At the r²SCAN level, a Ga atom (bonded to 4 O at 1.81 to 1.93 Å) in amorphous InGaZnO4 of low density (4.75 g/cm³) (defect-free, quenched sample 4) (remark: such values missed their lab check; a learned potential made the glass) shows a quadrupole coupling C_Q of ⁷¹Ga of 26.8 MHz and a field-gradient asymmetry η of 0.30.